DFT results

With DFT-r2SCAN, we obtain for the threading dislocation of pure edge character (Burgers vector a) in InN [P6_3mc, No. 186] (Burgers vector 1/3⟨11-20⟩, line along [0001], glide plane (1-100), core structure: 5/7 ring, dipole array with cores 19 Å apart) (remark: not checked against measurements) a lowest change in an atom's Voronoi volume from the bulk (at the core) of -9.0 % and a highest change in an atom's Voronoi volume from the bulk (at the core) of 15.3 %.